BaScAgTe2Se (Cmcm) by SG4 -> average volume per atom 27 Å³/atom
In4GaP4Sb (Imm2), at 1.5 GPa by r2SCAN -> lowest zone-centre optic mode frequency (negative when imaginary) 35.68 cm-1
CsNa2BiF6 (R3) by PET-MAD-S 1.6 (machine-learned potential) -> c44 13.63 GPa, Poisson's ratio ν_H in the Hill approximation 0.316, longitudinal sound velocity v_l (polycrystalline) 3.176 km/s, transverse acoustic velocity v_T in polycrystalline form 1.646 km/s, Debye temperature from elastic wave velocities 212.8 K
GaIn3P2Sb2 (Pmm2, #25) by r2SCAN -> average volume per atom 29 Å³/atom
TiW2VSi8 (P4/mmm, #123) by PBEsol+DMFT -> highest long-lived on-site d-electron moment in the paramagnetic (PM) phase 0.169 μ_B, highest instantaneous on-site magnetic moment of the d electrons 1.818 μ_B, QP mass enhancement 1.109
AgAuIn2 (Fm-3m, #225), using the Mg2AuAg cell parameters by PBEsol (remark: doubtful) -> average band velocity magnitude at E_F 10.34 10⁵ m/s
Zr4AgZn (P4/mmm) by PBEsol -> bulk resistivity at room temperature 56 μΩ-cm
La2AuGe (Fm-3m) by HSE06 -> calculated E_gap 0.0 eV